Calculated properties

[ωB97X-D3(BJ)] first-order saddle point on the gas-phase protolysis pathway from Al(CH3)Cl2 + HCl to AlCl3 + CH4, singlet path: breaking aluminum–carbon bond distance = 2.01 Å, Mayer bond order of the breaking Al–C bond = 0.86, breaking hydrogen–chlorine bond distance = 1.44 Å, Mayer bond order of the breaking H–Cl bond = 0.60, length of the forming Al–Cl bond = 2.36 Å, Mayer bond order of the developing aluminum–chlorine bond = 0.59